Simulation summary

Within DFT (LDA), Ti2MoS5Se in P3m1 is found to have a DOS within ~0.2 eV of EF of 0.302 states/eV per atom.